Computed values

Crystal; Symmetry; Case; Theory; ΔHf [eV atom⁻¹]
calcium tin lead oxide (Ca4SnPbO8); #10; -; PBE+D3; -2.31
barium bismuth oxide (BaBi2O4); -; freestanding sheet; DFT (PBE); -1.69